SevenNet-l3i5 (machine-learned potential) predicts that Mg substituting for Ga (site 1 of 3) in GaAlAsSb (space group Cm) (1 in 9) has a substitution energy of -0.5 eV.
DFT-LDA predicts that a platinum atom occupying a gold lattice site in AlAuY (space group Pnma) (1 in 8) (remark: doubtful: it includes the strain energy of another functional's geometry) has a substitution energy of -0.8 eV.
r2SCAN meta-GGA predicts that a vanadium atom occupying a tin lattice site (site 2 of 2) in ordered Sn0.8Ge0.2Se2 (space group P-3m1) (1 in 12) (remark: doubtful: it includes the strain energy of another functional's geometry) has a substitution energy of -0.6 eV.
r2SCAN+rVV10 gives a cobalt atom occupying a cadmium lattice site in orthorhombic Cd2O4Sn (1 in 8) (remark: doubtful: it includes the strain energy of another functional's geometry) a substitution energy of 0.9 eV.
DFT-LDA gives Si substituting for Zn in zinc-blende ZnS (space group F-43m) (1 in 16) (remark: doubtful: it includes the strain energy of another functional's geometry) a substitution energy of 2.9 eV.
optB86b-vdW predicts that a mercury atom occupying an aluminum lattice site (site 1 of 2) in Al3MoNb12 (space group Pmmm) (1 in 6) (remark: doubtful: it includes the strain energy of another functional's geometry) has a substitution energy of 0.9 eV.
HSE06 hybrid DFT predicts that Mo substituting for In in In2Si2O7 (space group C2/m) (1 in 6) has a substitution energy of 0.5 eV.
HSE06 hybrid DFT gives an iron atom occupying an indium lattice site (site 1 of 8) in ordered InP0.5As0.5 (space group Cm) (1 in 16) (remark: doubtful: it includes the strain energy of another functional's geometry) a substitution energy of 1.1 eV.